CCSD(T)-corrected RPA+rSE//r2SCAN+rVV10 predicts that MeNH2 adsorbed on β-Si3N4(0001) with 6.0 NH2 and 6.0 NH per nm² (coverage 0.67 per nm², intact) (remark: not checked against measurements) has an adsorption energy (negative if bound) of -0.28 eV. r2SCAN+rVV10//rev-vdW-DF2 predicts that AlClI$_2$* on Al-terminated Al$_3$Ti(110) (remark: the same calculation in rev-vdW-DF2 missed its lab check; some starts fell apart, so it may be short-lived) has an adsorption energy (negative if bound) of -2.38 eV and a formation energy (against Al(s), HCl(g), HI(g) and H2(g)) of -5.31 eV.